With PET-OMAD-S (machine-learned potential), we obtain for Ge1 Si1 (P3m1, No. 156) (+1% [0001] uniaxial strain) a strain-induced change in total energy of 0.935 meV per atom and a uniaxial normal stress (compression negative) of 1.369 GPa.

Calculations on Al2 As3 In2 P1 (Pmm2, No. 25) with PBE yield a cell volume per atom of 25.8 Å^3/atom.

With revPBE, we obtain for Al1 B1 N1 Sb1 (Pmm2, No. 25) a theoretical VBM–CBM gap of 0.00 eV.

With LDA, we obtain for Hf2 O8 Si1 Sn1 (P2, No. 3) a me* of 1.55 m₀.

With SevenNet-0 (machine-learned potential), we obtain for Hf2N2O (P-3m1) a ΔHf of -2.14 eV atom⁻¹.

With PBE, we obtain for O2 Ti1 (P3₁21, No. 152) (fixed SnO₂ cell) a mean nearest-neighbour distance of 1.816 Å and an avg. NN distance at the Ti site (4 neighbors) of 1.820 Å.

With PBEsol, we obtain for NiAs-type TiAs (+0.8% equibiaxial strain in (0001)) a cell parameter a of 3.641 Å, a length of lattice vector c of 6.018 Å, a volumetric mass density of 5.903 g/cc, a mean nearest-neighbour distance of 2.585 Å, a smallest first-neighbour distance of arsenic of 2.585 Å and a largest As–ligand distance in the first coordination shell of 2.585 Å. In experiments on unstrained TiAs (β, NiAs type, P63/mmc), a = 3.64, c = 6.15 Å.

With SevenNet-l3i5 (machine-learned potential), we obtain for Co3 Fe1 Mn1 Ni3 (P4̄m2, No. 115) a lowest Γ-point phonon frequency excluding acoustic modes (imaginary reported as negative) of 138.3 cm⁻¹.